Computed values

1. YScSe2 (P-3m1), (11-20) surface, 9.5 Å film: r2SCAN surface energy 0.98 J m-2
2. Ru₂Y(101̄0) surface (P6₃/mmc), film thickness 13.5 Å: HSE06 (remark: doubtful: it includes the strain energy of another functional's geometry) surface energy 1.94 J m-2